Within PET-OMAD-S (machine-learned potential), InAlSb2 (R3m) (+2% biaxial strain in the (0001) plane) is found to have a strain energy of 8.113 meV per atom and a mean biaxial stress (tension positive) of 1.918 GPa.
PtCu<sub>3</sub> (Pmm2, No. 25) (-3% [010] uniaxial strain, lateral dimensions fixed) was studied in MEAM (force field) (remark: doubtful: it relaxed to a cell whose proportions differ from the given one's by over 8%), where its strain energy equals 9.174 meV per atom and its uniaxial stress (+ tensile, − compressive) equals -7.940 GPa.
antiperovskite Ba<sub>3</sub>SnO (Pm-3m, No. 221) (-1.5% isotropic strain within the (001) plane) was studied in SCAN+rVV10, where its strain energy equals 4.223 meV per atom and its mean biaxial stress (tension positive) equals -1.380 GPa.
C<sub>3</sub>H<sub>5</sub>N<sub>9</sub> (P-1, No. 2) (+1.5% isotropic strain within the (001) plane) was studied in r2SCAN+D3(BJ), where its strain energy equals 0.566 meV per atom and its mean biaxial stress (tension positive) equals 0.518 GPa.
Within r2SCAN+rVV10, Li<sub>2</sub>Si<sub>3</sub>O<sub>7</sub> (lithium trisilicate) (Pbcm, No. 57) (uniaxial strain ∥ [100]: -0.8%) is found to have a strain energy of 0.210 meV per atom and a uniaxial stress (+ tensile, − compressive) of -0.699 GPa.
Within rVV10, C<sub>6</sub>H<sub>4</sub>Br<sub>2</sub>O<sub>2</sub>S (Pc, No. 7) (+2% (001) biaxial strain, out-of-plane dimension fixed) is found to have a strain energy of 0.859 meV per atom and a mean biaxial stress (tension positive) of 0.468 GPa.
Within DFT (PBEsol), SrPd<sub>4</sub>O<sub>8</sub> (R-3m, No. 166) (+3% isotropic strain within the (0001) plane) is found to have a strain energy of 16.74 meV per atom and a mean biaxial stress (tension positive) of 5.967 GPa.
Within SevenNet-0 (machine-learned potential), Al<sub>7</sub>P<sub>2</sub>As<sub>3</sub>Bi<sub>2</sub> (R3m, No. 160) (+1.6% isotropic strain within the (0001) plane) is found to have a strain energy of 3.592 meV per atom and a mean biaxial stress (tension positive) of 1.453 GPa.
Within DFT (PBEsol), Rh<sub>3</sub>Zn<sub>2</sub>Sb (P-3m1, No. 164) (uniaxial strain ∥ [11-20]: -1.6%) (remark: doubtful: a reported test of magnetic order or of stability may not show what is said of it) is found to have a strain energy of -1.210 meV per atom.
Within PET-OMat-S (machine-learned potential), In5Al3Pd2Ce (Cm) (-3% biaxial strain parallel to (100)) is found to have a strain energy of 12.41 meV per atom and a mean biaxial stress (tension positive) of -3.212 GPa.
Within r2SCAN meta-GGA, NbVRu<sub>3</sub>Si<sub>2</sub> (R3m, No. 160) (+2% isotropic strain within the (0001) plane) (remark: doubtful) is found to have a strain energy of 14.98 meV per atom.
K3Na2AuO2Te (P-4m2) (+1% biaxial strain in the (001) plane) was studied in MACE-MPA-0 (machine-learned potential), where its strain energy equals 0.802 meV per atom and its mean biaxial stress (tension positive) equals 0.456 GPa.
Pb3GeO8 (P2) (-3% biaxial strain in the (001) plane) was studied in PET-OMat-S (machine-learned potential), where its strain energy equals 15.03 meV per atom and its mean biaxial stress (tension positive) equals -6.398 GPa.
Within PET-OMAD-S (machine-learned potential), PdAg<sub>2</sub>Se (Cmcm, No. 63) (-1.5% isotropic strain within the (001) plane) is found to have a strain energy of 3.122 meV per atom and a mean biaxial stress (tension positive) of -1.903 GPa.
Within rev-vdW-DF2, ZrSe<sub>3</sub> (zirconium triselenide) (P2<sub>1</sub>/m, No. 11) (+0.75% shear, axes [010] and [100]) is found to have a strain energy of 0.099 meV per atom and a σ<sub>shear</sub> of 0.176 GPa.
MgHg<sub>7</sub>S<sub>4</sub>Se<sub>4</sub> (P3m1, No. 156) (+1.2% isotropic strain within the (11-20) plane) was studied in PET-OMat-S (machine-learned potential), where its strain energy equals 1.690 meV per atom and its mean biaxial stress (tension positive) equals 0.797 GPa.
Cd<sub>2</sub>Hg<sub>2</sub>STe<sub>3</sub> (P3m1, No. 156) (+0.5% isotropic strain within the (0001) plane) was studied in Stillinger-Weber (force field), where its strain energy equals 0.423 meV per atom and its mean biaxial stress (tension positive) equals 0.429 GPa.
SrCaTe<sub>4</sub> (P4/nbm, No. 125) (uniaxial strain ∥ [110]: +0.8%) was studied in DFT (PBEsol), where its strain energy equals 0.475 meV per atom and its uniaxial stress (+ tensile, − compressive) equals 0.681 GPa.
Within DFT (PBEsol), B<sub>6</sub>PBi<sub>3</sub>Sb<sub>2</sub> (P3m1, No. 156) (uniaxial strain ∥ [1-100]: +1.6%) is found to have a strain energy of 2.431 meV per atom and a uniaxial stress (+ tensile, − compressive) of 2.781 GPa.
Within DFT (PBEsol), In4AlPAs4 (Cm) (-1% biaxial strain in the (001) plane) is found to have a strain energy of 1.686 meV per atom and a mean biaxial stress (tension positive) of -1.015 GPa.
Within PET-OMAD-S (machine-learned potential), Ga6AlAsSb6 (R3m) (-1% biaxial strain in the (0001) plane) is found to have a strain energy of 1.889 meV per atom and a mean biaxial stress (tension positive) of -1.120 GPa.
Within MACE-MPA-0 (machine-learned potential), Nb<sub>11</sub>Ru (Immm, No. 71) (+3% [010] uniaxial strain, lateral dimensions fixed) is found to have a strain energy of 14.62 meV per atom and a uniaxial stress (+ tensile, − compressive) of 8.478 GPa.
Within PET-OMat-S (machine-learned potential), EuAu (Cmcm, No. 63) (+1.6% (001) biaxial strain, out-of-plane dimension fixed) is found to have a strain energy of 3.950 meV per atom and a mean biaxial stress (tension positive) of 1.406 GPa.
Fe7Ni3 (C2/m) (+2% uniaxial strain along [001]) was studied in MACE-MPA-0 (machine-learned potential), where its strain energy equals 1.328 meV per atom and its uniaxial stress (+ tensile, − compressive) equals 1.469 GPa.
Within r2SCAN meta-GGA, Sr2MgH6 (P-3m1) (+1% uniaxial strain along [11-20]) is found to have a strain energy of 0.268 meV per atom and a uniaxial stress (+ tensile, − compressive) of 0.897 GPa.
Within CHGNet 0.3.0 (machine-learned potential), 36H-silicon carbide (-1.5% isotropic strain within the (0001) plane) is found to have a strain energy of 4.674 meV per atom and a mean biaxial stress (tension positive) of -5.480 GPa.
MgY<sub>2</sub> (I4/mmm, No. 139) (+2.25% isotropic strain within the (100) plane) was studied in MEAM (force field), where its strain energy equals 5.202 meV per atom and its mean biaxial stress (tension positive) equals 1.270 GPa.
Within PET-MAD-S 1.6+D3(BJ) (machine-learned potential), LuTaO<sub>4</sub> (lutetium tantalate) (Cmc2<sub>1</sub>, No. 36) (+3% [001] uniaxial strain, lateral dimensions fixed) is found to have a strain energy of 8.420 meV per atom and a uniaxial stress (+ tensile, − compressive) of 6.954 GPa.
Within PET-OMAD-S (machine-learned potential), Ca2Ni2O5 (P4/mmm) (+2.4% biaxial strain in the (110) plane) is found to have a strain energy of 10.19 meV per atom and a mean biaxial stress (tension positive) of 6.005 GPa.
Y<sub>6</sub>Ru<sub>4</sub>ZnCd (P4/mmm, No. 123) (uniaxial strain ∥ [001]: -2.25%) was studied in r2SCAN meta-GGA (remark: doubtful), where its strain energy equals 2.605 meV per atom.
TiSn<sub>3</sub>S<sub>6</sub>Se<sub>2</sub> (C2, No. 5) (+1.6% (100) biaxial strain, out-of-plane dimension fixed) was studied in DFT (PBEsol), where its strain energy equals 2.748 meV per atom and its mean biaxial stress (tension positive) equals 1.260 GPa.
Within PET-OMat-S (machine-learned potential), PrCuO<sub>3</sub> (R-3c, No. 167) (+3.38% shear, axes [11-20] and [0001]) is found to have a strain energy of 2.920 meV per atom and a σ<sub>shear</sub> of 2.389 GPa.